Simulation summary

Compound, Space group, Case, Theory, Remark, Result
CrB-type ScSi, Cmcm, -, DFT-PBEsol, -, formation energy from the elements -0.91 eV per atom
Sr2PbO4-type cadmium stannate, -, "neutral vacant Cd site (VCd), 28-site supercell, all Δμ = 0 relative to the elemental phases", DFT (r2SCAN), doubtful: it includes the strain energy of another functional's geometry, ΔEf 5.28 eV
ZnFeTe2, P-3m1, -, DFT-PBE, doubtful: it includes the strain energy of another functional's geometry, formation energy from the elements 0.01 eV per atom
CdHg₂Zn₂Te₅, Cm, "neutral Hg-on-Zn antisite (HgZn) (site 2 of 2), 30-site supercell, all Δμ = 0 relative to the elemental phases", r²SCAN+SOC, doubtful: it includes the strain energy of another functional's geometry, ΔEf 0.89 eV
GeSc2Se2Te2, Imm2, "As substituting for Se (4-fold site), 10% As", DFT (r2SCAN), -, lattice parameter along the a axis 5.688 Å; b-axis lattice constant 5.721 Å; unit-cell edge length c 11.47 Å; ⟨d⟩ from the doped site to its 4 NNs 2.693 Å; lattice volume change on a per-atom basis 0.266 %
HgPb₂Sn, Cm, "(0 1 0) surface, 6.8 Å thick layer", DFT (r2SCAN), doubtful, DOS at the Fermi level 0.357 states/eV per atom
TaSbO5, Pm, "W substituting for Sb, 1 in 4", DFT (r2SCAN), doubtful: it includes the strain energy of another functional's geometry, substitutional energy -2.57 eV
SiGe₃H, -, "2D sheet, F substituted for the outermost H atoms", vdW-DF, -, ionization potential (IP) 7.14 eV